{"compound": "BiSbSeTe₂", "space_group": "#6", "method": "PET-OMat-S+D3(BJ) (machine-learned potential)", "Voigt–Reuss–Hill shear modulus [GPa]": 16.67, "polycrystalline Young's modulus (Hill) [GPa]": 42.96, "Poisson's ratio ν_H in the Hill approximation": 0.289}
{"compound": "Co2Os", "space_group": "C2/c", "method": "PET-OMat-S (machine-learned potential)", "Voigt–Reuss–Hill shear modulus [GPa]": 133.8, "polycrystalline Young's modulus (Hill) [GPa]": 339.6, "largest normal-mode wavenumber at the simulation cell's Brillouin-zone center [cm-1]": 272.8, "mixing energy relative to Os and Co in the P63/mmc structure [meV/atom]": 72.82, "Poisson's ratio ν_H in the Hill approximation": 0.269, "longitudinal wave speed c_L in a polycrystal [km s⁻¹]": 5.400}
{"compound": "SnI2", "space_group": "R-3m", "method": "rVV10", "Voigt–Reuss–Hill shear modulus [GPa]": 7.42, "polycrystalline Young's modulus (Hill) [GPa]": 19.46, "stiffness matrix element C11 [GPa]": 28.26, "stiffness matrix element C12 [GPa]": 12.30, "stiffness matrix element C13 [GPa]": 12.23, "stiffness matrix element C33 [GPa]": 24.89}
{"compound": "ZnSiO3", "space_group": "C2/m", "method": "MACE-MPA-0+D3(BJ) (machine-learned potential)", "Voigt–Reuss–Hill shear modulus [GPa]": 50.42, "polycrystalline Young's modulus (Hill) [GPa]": 126.9, "largest normal-mode wavenumber at the simulation cell's Brillouin-zone center [cm-1]": 838.0, "Poisson's ratio ν_H in the Hill approximation": 0.258, "longitudinal wave speed c_L in a polycrystal [km s⁻¹]": 5.813, "transverse sound velocity v_t of the polycrystalline aggregate [km s⁻¹]": 3.319}
{"compound": "GaAl₆N₇ (gallium aluminum nitride)", "space_group": "#160", "method": "MACE-MPA-0 (machine-learned potential)", "Voigt–Reuss–Hill shear modulus [GPa]": 113.1, "polycrystalline Young's modulus (Hill) [GPa]": 284.8, "stiffness matrix element C11 [GPa]": 379.2, "stiffness matrix element C12 [GPa]": 120.7, "stiffness matrix element C13 [GPa]": 88.82, "stiffness matrix element C33 [GPa]": 416.3}
{"compound": "ordered Cd₀.₈Zn₀.₂Te", "space_group": "#44", "method": "bond-order (force field)", "Voigt–Reuss–Hill shear modulus [GPa]": 17.82, "polycrystalline Young's modulus (Hill) [GPa]": 46.58, "Poisson's ratio ν_H in the Hill approximation": 0.307, "longitudinal wave speed c_L in a polycrystal [km s⁻¹]": 3.299, "transverse sound velocity v_t of the polycrystalline aggregate [km s⁻¹]": 1.742, "Debye temperature derived from elastic moduli [K]": 181.5}
{"compound": "ordered Al₀.₂₅In₀.₇₅N", "space_group": "#215", "method": "r2SCAN+D3(BJ)", "Voigt–Reuss–Hill shear modulus [GPa]": 67.70, "polycrystalline Young's modulus (Hill) [GPa]": 177.8, "stiffness matrix element C11 [GPa]": 208.6, "stiffness matrix element C12 [GPa]": 133.6, "stiffness matrix element C44 [GPa]": 100.5, "Poisson's ratio ν_H in the Hill approximation": 0.313}
{"compound": "diamond cubic Si", "space_group": "Fd-3m", "method": "PET-MAD-S 1.6 (machine-learned potential)", "Voigt–Reuss–Hill shear modulus [GPa]": 56.00, "polycrystalline Young's modulus (Hill) [GPa]": 138.2, "stiffness matrix element C11 [GPa]": 141.3, "stiffness matrix element C12 [GPa]": 59.34, "stiffness matrix element C44 [GPa]": 69.01, "Poisson's ratio ν_H in the Hill approximation": 0.234, "experiment": "shear modulus = 67 GPa (polycrystal, 298 K), Young's modulus = 165 GPa (single crystal, whisker), C11 = 167.4 GPa (single crystal, 298 K), C12 = 64 GPa (single crystal, 300 K), C44 = 79.6 GPa (cubic, single crystal, 298 K), Poisson's ratio = 0.28 (diamond cubic, 300 K, (100) orientation)"}